Within RPA@PBEsol, VPt (space group P4/mmm) (remark: doubtful: it includes the strain energy of another functional's geometry) is found to have an energy relative to the Pmma structure of 17.96 meV/atom.